[HSE12] Ni₅Cr (P4/mmm, No. 123) (remark: doubtful): net magnetic moment μ = 1.18 μB per atom
[vdW-DF-cx] MnBa₂O₄ (I4/mmm, No. 139) (remark: not the ground state): net magnetic moment μ = 0.43 μB per atom
[DFT-PBEsol] TiCdInCl₆ (P312, No. 149): net magnetic moment μ = 0.11 μB per atom
[DFT-r2SCAN] InPt₂Pu₂ (P4/mbm, No. 127), (100) surface, 7.6 Å thin film (remark: not the ground state): net magnetic moment μ = 2.18 μB per atom